We ran r2SCAN+rVV10 on the ClN2Rb2(1 1 -2) surface in C2/m and found that its surface energy is 0.42 J/m².
We ran r2SCAN meta-GGA on the cubic Laves phase Al2Gd(3 3 1) surface and found that its surface energy is 1.39 J/m².
When AsBiCd2O6 in Cmc21 (gap: own, wavelength: 589, thickness: 500) is calculated with r2SCAN meta-GGA, the computed height of the onset of absorption above the band gap is 0.24 eV, the computed Kane energy of the transition across the least direct gap is 0.00 eV, the refractive index at 589 nm is 2.17 and the birefringence at 589 nm is 0.102.
We ran r2SCAN meta-GGA on the Se4TaTl3(1 1 0) surface in I-43m and found that its surface energy is 0.13 J/m².